Computed values

[HSE06 hybrid DFT] BaTiO3 [Amm2], O vacancy, site 4e at 0.5 0.24 0.27 (remark: further charges may be stable; By its imaginary polar vibration the perfect crystal would distort at 0 K, and these numbers are for the undistorted form): transition level above valence band (+2/+1) = 3.34 eV, transition level below conduction band (+2/+1) = 0.57 eV